Computed values

Q: What does r2SCAN give for SrPd3In2 (P6/mmm)?
A: The plasma frequency is 4.81 eV, the rms Fermi velocity ⟨v_F²⟩^(1/2) is 9.60 ×10⁵ m/s, the electrical resistivity times electron MFP is 22.2 ×10⁻¹⁶ Ω m², the minimum plasma energy ħω_p is 2.44 eV, the ω_p,max is 7.59 eV and the ρ × λ (best axis) is 9.60 ×10⁻¹⁶ Ω m².

Task: estimate the r2SCAN result for Zr8Fe2Pd (C2/m).
Answer: elastic modulus c11 140 GPa, elastic modulus c12 89.8 GPa, elastic modulus c13 68.9 GPa, elastic modulus c22 154 GPa, elastic modulus c23 92.0 GPa and elastic modulus c33 150 GPa

Task: estimate the r2SCAN+rVV10 result for Tl3Sm2HoTe6 (C2/m).
Answer: splitting of the top two valence bands 0.91 eV

Q: What does r2SCAN give for Y5Pt4 (Pnma)?
A: The heat of formation is -1.2 eV atom⁻¹.

Q: What does r2SCAN give for tetragonal CuRh2O4?
A: The mean interband ε″ (800–2500 nm) is 6.2.

Task: estimate the r2SCAN result for TlBa2NpO6 (C2/m).
Answer: Np 6d orbital occupancy per atom 1.8, barycentre of the filled part of the Np 6d band referenced to the valence band edge E_v -3.69 eV, Np 5f orbital occupancy per atom 3.5, barycentre of the filled part of the Np 5f band referenced to the valence band edge E_v -2.51 eV, O 2p orbital occupancy per atom 4.8 and barycentre of the filled part of the O 2p band referenced to the valence band edge E_v -2.51 eV

Task: estimate the r2SCAN result for CsK2CoO2 (I4/mmm).
Answer: O 2p orbital occupancy per atom 5.2 and barycentre of the filled part of the O 2p band referenced to the valence band edge E_v -3.53 eV

Q: What does r2SCAN give for MnNiIr6 (P4/mmm)?
A: The saturation magnetisation μ_0M_s is 0.001 T and the spin polarization ratio at the Fermi level is 38 %.